{"formula": "α-cristobalite SiO₂(101) surface with 4.9 single silanol groups per nm²", "case": "C atom (in C8H23HfN4; bonded to 2 H, N and C; one of 2 alike) of the adsorbed product of the step O-Hf(NEtMe)3* + Me2NNH2 → O-Hf(NEtMe)2(NHNMe2)* + HNEtMe (earlier: Hf(NEtMe)4 binds at O-H and loses NEtMe as HNEtMe), θ = 0.61 nm⁻²", "xc": "HSE06 ΔSCF on r²SCAN+rVV10 geometries", "remark": "not checked against measurements; the product may have lower forms", "C 1s XPS peak shift in binding energy, referenced to C with bonds to 2 H, N and C in Hf(NEtMe)4 vapour [eV]": -0.32}